At the optB88-vdW//rev-vdW-DF2 level, the reaction CH3CN* → CH2CN* + H* on Co/Si-terminated CoSi(100) (remark: the same calculation in rev-vdW-DF2 missed its lab check) shows an activation barrier from the adsorbed reactant of 1.09 eV and an energy of the transition state relative to the gas-phase reactant of -0.17 eV.
According to rev-vdW-DF2, PH3(ads) → PH2(ads) + H(ads) on the Rh(211) surface (remark: this method missed its lab check; the saddle is mainly another motion than the bond's breaking) has an activation barrier from the adsorbed reactant of 0.13 eV and an energy of the transition state relative to the gas-phase reactant of -1.60 eV.